Formula & System & Functional & Remark & Result \\
\hline
Si(111), with one F on each top Si atom & etch step (*Si)3Si• + IF5(g) → (*Si)3SiF + IF4(g) (the dangling bond taking F from IF5), 1.15 nm² cell & HSE06-D3(BJ)//r²SCAN+rVV10 with a ωB97M-V cluster correction & not checked against measurements & energy of adsorption before the reaction step (negative if bound) -0.36 eV; ΔE$_{rxn}$ (separated reactants → separated products) -1.78 eV; ΔE$_{rxn}$ (separated reactants → adsorbed products, before desorption) -1.92 eV; desorption energy (E$_{des}$) of the gas-phase product 0.14 eV \\
α-cristobalite SiO2(101) with 4.9 single silanols per nm² & reaction O-SiHCl2* + H2O → O-SiHCl(OH)* + HCl (co-reactant's ligand exchange; following O-H* + SiHCl3 → O-SiHCl2* + HCl; the grafted Si is bonded to one O of the surface), 1.63 nm² cell & r²SCAN+rVV10 & not checked against measurements & energy of adsorption before reaction, with negative values for bound states -0.67 eV; ΔE$_{rxn}$ from the separated reactants to the separated products -0.41 eV; ΔE$_{rxn}$ from the separated reactants to the adsorbed products, prior to desorption -0.76 eV; E$_{des}$ of the gaseous product 0.35 eV \\